DFT results

Q: What does r²SCAN give for orthorhombic PdP₂O₆ [Pmna]?
A: The phonon free energy at 50 K is 98 meV atom⁻¹, the phonon free energy at 100 K is 97 meV atom⁻¹, the phonon free energy at 200 K is 90 meV atom⁻¹, the phonon free energy at 298 K is 77 meV atom⁻¹, the phonon free energy at 600 K is 7 meV atom⁻¹ and the phonon free energy at 1000 K is -136 meV atom⁻¹.